Calculated properties

intermetallic Mo₂W₅ (R3̄m), lattice fixed to that of Ta₂W₅; WC; density of states within about 0.2 eV of the Fermi energy: 0.522 states/eV per atom
GaPdMn2N (P4/mmm), on the lattice of FePdMn2N; optB88-vdW+SOC; density of states within about 0.2 eV of the Fermi energy: 0.725 states/eV per atom; largest on-site spin moment: 2.775 μB; maximum magnitude of the site-projected orbital moment: 0.018 μB
intermetallic Ba₂Pd₄AuBi₃ (P4̄m2), lattice fixed to that of Ba₂Pd₄AuSb₃; DFT-HSE06; density of states within about 0.2 eV of the Fermi energy: 0.376 states/eV per atom
scandium indium nitride Sc₂InN (R3̄m), +2% uniaxial deformation along [0001]; DFT (LDA); density of states within about 0.2 eV of the Fermi energy: 0.543 states/eV per atom; mean magnitude of the group velocity on the Fermi surface: 4.318 10⁵ m/s
intermetallic Ti₄ReCo (Cmmm); DFT-PBEsol; density of states within about 0.2 eV of the Fermi energy: 1.228 states/eV per atom; Hill-averaged shear modulus GH: 76.46 GPa; VRH-averaged elastic modulus E: 199.2 GPa; Poisson's ratio from the Hill-averaged bulk and shear moduli: 0.302; longitudinal sound velocity vl (polycrystalline): 5.703 km/s; polycrystalline shear wave velocity: 3.035 km/s
HfMo2 (Fd-3m); DFT-r2SCAN (remark: doubtful: the average over energy may be far from the value at the Fermi level itself, and can even change the other way); density of states within about 0.2 eV of the Fermi energy: 0.485 states/eV per atom
intermetallic Mg₄In₃Cd (P4/mmm); DFT-PBEsol; density of states within about 0.2 eV of the Fermi energy: 0.356 states/eV per atom
uranium nickel antimonide UNiSb (P6₃/mmc); DFT-HSE06 (remark: doubtful: this method may have relaxed the cell to another structure than the given one); density of states within about 0.2 eV of the Fermi energy: 0.539 states/eV per atom
HfWS₂Se₂ (P3m1); DFT (LDA); density of states within about 0.2 eV of the Fermi energy: 0.282 states/eV per atom
intermetallic TaTiNb₅Pd (Immm); MS-B86bl; density of states within about 0.2 eV of the Fermi energy: 1.291 states/eV per atom
Ge4SSe2Te (I-42m); r2SCAN-L; density of states within about 0.2 eV of the Fermi energy: 0.409 states/eV per atom
intermetallic YRh₂Al₂ (I4/mmm); r2SCAN+rVV10; density of states within about 0.2 eV of the Fermi energy: 0.474 states/eV per atom
Ag₂Mg₃P₂Se (P4/mmm); SCAN; density of states within about 0.2 eV of the Fermi energy: 0.373 states/eV per atom
La4Pb2O (I4/mmm), -3.6% uniaxial strain along [100], other dimensions held; DFT-PBEsol; density of states within about 0.2 eV of the Fermi energy: 1.172 states/eV per atom; energy difference ΔE with respect to the unstrained lattice: 15.27 meV atom⁻¹; stress along the uniaxial loading direction (positive for tension): -4.729 GPa
gold copper antimonide Au₂CuSb (P4/mmm); MVS; density of states within about 0.2 eV of the Fermi energy: 0.306 states/eV per atom; mean magnitude of the group velocity on the Fermi surface: 8.701 10⁵ m/s
CrB-type YSi (Cmcm); DFT-HSE06; density of states within about 0.2 eV of the Fermi energy: 0.421 states/eV per atom; mean magnitude of the group velocity on the Fermi surface: 5.202 10⁵ m/s; Hill-averaged shear modulus GH: 72.32 GPa; VRH-averaged elastic modulus E: 172.8 GPa; Poisson's ratio from the Hill-averaged bulk and shear moduli: 0.195; longitudinal sound velocity vl (polycrystalline): 6.506 km/s
W₂LaSiGeC (P4mm); DFT-PBEsol; density of states within about 0.2 eV of the Fermi energy: 0.418 states/eV per atom; Hill-averaged shear modulus GH: 114.8 GPa; VRH-averaged elastic modulus E: 285.5 GPa; elastic stiffness c11: 428.2 GPa; elastic stiffness c12: 80.24 GPa; elastic stiffness c13: 94.33 GPa
Pb₂Te₂Se (Cmcm); DFT-r2SCAN (remark: doubtful: it relaxed to a cell whose proportions differ from the given one's by over 8%); density of states within about 0.2 eV of the Fermi energy: 0.584 states/eV per atom
intermetallic Rh₃Ni₅ (I4̄m2); DFT-PBEsol; density of states within about 0.2 eV of the Fermi energy: 1.696 states/eV per atom; spin polarization near EF: -24.47 %; largest on-site spin moment: 0.598 μB
intermetallic Zr₂Ti₂Zn (Cmmm); SOGGA; density of states within about 0.2 eV of the Fermi energy: 1.145 states/eV per atom
zirconium sulfide Zr₂S (P6₃/mmc), at 5 GPa; DFT-HSE06; density of states within about 0.2 eV of the Fermi energy: 0.296 states/eV per atom
tantalum tin sulfide TaSn₂S₆ (R3̄), lattice fixed to that of VSn₂S₆; MS1; density of states within about 0.2 eV of the Fermi energy: 0.214 states/eV per atom
Co2Pt2Cu3 (C2/m); vdW-DF; density of states within about 0.2 eV of the Fermi energy: 1.051 states/eV per atom; spin polarization near EF: -66.15 %; largest on-site spin moment: 1.691 μB
scandium platinum aluminum germanide Sc₂PtAl₄Ge₂ (I4/mmm); DFT-PBEsol; density of states within about 0.2 eV of the Fermi energy: 0.384 states/eV per atom
hafnium titanium chromium nitride HfTi₂Cr₂N₅ (R3m); HSE12; density of states within about 0.2 eV of the Fermi energy: 0.142 states/eV per atom; spin polarization near EF: -13.71 %; largest on-site spin moment: 2.611 μB
Co3PtCu (R3m); DFT-r2SCAN; density of states within about 0.2 eV of the Fermi energy: 0.685 states/eV per atom; spin polarization near EF: -59.19 %; largest on-site spin moment: 2.003 μB
TaSnSe2 (P63/mmc); DFT (LDA); density of states within about 0.2 eV of the Fermi energy: 0.393 states/eV per atom
Cr2CoGe (P4/mmm); rVV10; density of states within about 0.2 eV of the Fermi energy: 1.006 states/eV per atom; mean magnitude of the group velocity on the Fermi surface: 2.024 10⁵ m/s
Mo (Im-3m), -1.2% uniaxial strain along [001]; WC; density of states within about 0.2 eV of the Fermi energy: 0.628 states/eV per atom; mean magnitude of the group velocity on the Fermi surface: 7.892 10⁵ m/s
intermetallic SrNiSn₃ (I4mm); HSEsol; density of states within about 0.2 eV of the Fermi energy: 0.270 states/eV per atom
ordered Hf₀.₅Zr₀.₅CoZn (Amm2), [010], [100] shear strain component = +4.5%; DFT-PBEsol; density of states within about 0.2 eV of the Fermi energy: 0.573 states/eV per atom; energy difference ΔE with respect to the unstrained lattice: 10.29 meV atom⁻¹; tangential stress: 4.990 GPa
intermetallic Hf₃FeIr₂ (P4/mmm), -2.4% (001) biaxial strain; SOGGA (remark: doubtful); density of states within about 0.2 eV of the Fermi energy: 0.883 states/eV per atom